HSE predicts that a (110)-oriented PbCl2 surface [Fm-3m, cubic] (9.8 Å slab) has a theoretical direct gap E_g,dir of 4.841 eV. In experiments on bulk PbCl2 (orthorhombic, Pnma), the band gap is 4.88 eV (298 K).